With PBE0-D3(BJ)//ωB97X-D3(BJ), we obtain for the gas-phase dissociation As(NHMe)3 → As(NHMe)2 + NHMe (remark: not checked against measurements) a bond dissociation energy (BDE) at 0 K of 2.63 eV.
Calculations on the etch step (*O)3Si(CH3) + HCl(g) → (*O)2SiCl(CH3) + *OH (HCl breaking the Si-O back bond) on α-cristobalite SiO2(101) with 4.9 Si-CH3 per nm² (1.63 nm² cell) with transition-state theory on HSE06-D3(BJ)//r2SCAN+rVV10 with a CCSD(T) cluster correction (remark: r2SCAN+rVV10 missed its lab check on barriers) yield a log10 of the reaction rate per free site in s⁻¹ from the gas phase at 1 Torr and 25 °C of -24.1, a log10 of the reaction rate per free site in s⁻¹ from the gas phase at 1 Torr and 250 °C of -12.8, a log10 of the reaction rate per free site in s⁻¹ from the gas phase at 1 Torr and 600 °C of -6.7, a log10 of the rate constant in s⁻¹ for passage from the adsorbed state through the TS at 25 °C of -19.4, a log10 of the rate constant in s⁻¹ for passage from the adsorbed state through the TS at 250 °C of -6.1 and a log10 of the rate constant in s⁻¹ for passage from the adsorbed state through the TS at 600 °C of 1.0.
With DFT (r2SCAN), we obtain for an ordered substitutional alloy with C occupying 1/8 of the P sites in InP (F-43m) (neutral In8P7C cell of symmetry F-43m, in shear on (111) along [11-2], other stresses relaxed) a true shear stress τ at γ = 38.5% of 4.42 GPa.
Calculations on Ca on Ga's site near the interface of Si3N4 on the polar faces of GaN (3.0 Å into the GaN from interface 1, the Ga face, (0001), of GaN against Si3N4) with DFT (r2SCAN) (remark: one site in one model; shallow levels aren't counted) yield a charge state stable throughout the band gap of GaN of -1 e.
Calculations on a surface O atom (bonded to H and Ta, and to Ti of the adsorbate; donating an H bond to O; 1.1 Å below the adsorbate-free surface's top heavy atom) beside the adsorbed product of the step O-Ti(OiPr)3* + H2O → O-Ti(OH)(OiPr)2* + iPrOH (earlier: Ti(OiPr)4 binds at O-H and loses OiPr as iPrOH) on amorphous Ta2O5 with 4.7 OH groups/nm² (coverage 0.79 per nm²) with PBEsol ΔSCF on r2SCAN+rVV10 geometries (remark: its lab check passed, but had no case like this; one small patch, and a learned potential made the glass; the surface is metastable, as it has a lower form; the product may have lower forms) yield an O 1s core-level binding energy (CLBE, from the surface's pre-adsorption vacuum level, aligned to one measured peak) of 536.06 eV and an O 1s binding energy shift relative to the substrate peak of 0.72 eV.
With DD-PBE0 on HSE06 geometries, we obtain for a cadmium dopant on a silicon site in zinc-blende SiGe (an ordered alloy, charge -1, spin 1/2, about Cs symmetry, nucleus: Si with 4 Ge at 2.38 to 2.41 Å, 6.24 Å from the atom with the most spin) (remark: sensitive to the k-mesh; the isotropic part lacks core polarization) an isotropic part of the ²⁹Si hyperfine tensor of -6.41 MHz and a ²⁹Si dipolar hyperfine coupling T (A∥ = a_iso + 2T) of -3.00 MHz.
Calculations on the calcium–silicon complex (Ca_Y–Si_Y) in cubic Y2O3 (Ia-3) (charge -1, spin 1/2, on the Y site with 6 O at a mean 2.28 Å and the Y site with 6 O at a mean 2.28 Å, about C1 symmetry, nucleus: Si with 4 O at 1.66 to 1.70 Å, part of the defect, 3.75 Å from the atom with the most spin) with PBEsol on HSE06 geometries (remark: this charge is never the stable one; the isotropic part lacks core polarization) yield an isotropic part of the ²⁹Si hyperfine tensor of -26.0 MHz and a ²⁹Si dipolar hyperfine coupling T (A∥ = a_iso + 2T) of -0.62 MHz.
With r2SCAN+rVV10, we obtain for wz-GaN with a cation-site Lu concentration of 33.3% ((0001) film at -2% biaxial strain, one quasi-random Ga32Lu16N48 cell, uniform polarization reversal through the layered hexagonal structure) a volume per cation at the transition state of 25.31 Å³, a ratio of lattice constants c/a at the transition state of 1.640 and a calculated E_gap (at the transition state) of 1.98 eV.